Computed values

compound & system & method & remark & XPS chemical shift of Zr 3d5/2 from the substrate component [eV] \\
\hline
ZrO$_2$($\bar{1}$11) (monoclinic, clean surface) & surface Zr atom (bonded to 6 O, and to Br of the adsorbate; 1.1 Å below the adsorbate-free surface's top heavy atom) beside intact adsorbed HBr, 0.75 nm⁻² coverage & PBEsol ΔSCF on r²SCAN+rVV10 geometries & its lab check passed, but had no case like this; at best metastable, as a reacted form is lower; less sure for a transition metal in a compound & 0.17 \\